DFT results

1. Ge2Sc2Te5 [R3m], at 0.5 GPa: rev-vdW-DF2 relative volume variation -1.595 %
2. Ba2 O6 Ru1 Ti1 [P4/mmm, no. 123], pressurized to 2 GPa: PBE relative volume variation -1.187 %
3. Ni3 Pd1 Si2 [P-3m1, no. 164], pressurized to 6 GPa: PBE relative volume variation -2.995 %
4. Ag1 In2 [I4/mmm, no. 139], pressurized to 2 GPa: PBE relative volume variation -3.745 %
5. B2 Ca1 O6 Sn1 [R-3, no. 148], pressurized to 6 GPa: PBEsol relative volume variation -4.480 %
6. Sr2HfMnO6 [P4/mmm], at 10 GPa: PBEsol (remark: not the ground state) relative volume variation -4.958 %
7. Cu3In2AlO6 [C2/m], at 6 GPa: PBE relative volume variation -4.298 %
8. rutile NbO2 [P42/mnm], at 4 GPa: r2SCAN relative volume variation -1.507 %